DFT results

Formula & Case & Theory & Remark & Fermi contact hyperfine constant of ⁷⁵As [MHz] & ⁷⁵As dipolar hyperfine coupling A_dip (A∥ = A_iso + 2A_dip) [MHz] \\
\hline
zinc blende GaAs & C interstitial defect (Cᵢ), charge 0, spin 1, about Cs symmetry, nucleus: As with 4 Ga at 2.42 to 2.46 Å, 4.91 Å from the atom with the most spin, mean of 2 alike & PBEsol on HSE06 geometries & the isotropic part lacks core polarization; in a test radical the isotropic part was over 25% off the all-electron value & 31.9 & 5.17 \\